formula & symmetry & system & theory & iridium heat of solution [eV] & Ir solution enthalpy at saturation [eV] & ΔV$_{rel}$(Ir) [Å³] & Ir–vacancy binding energy [eV] \\
\hline
WMo & Cmmm & dilute Ir solute & r²SCAN & 0.51 & 1.19 & -1.5 & 0.69 \\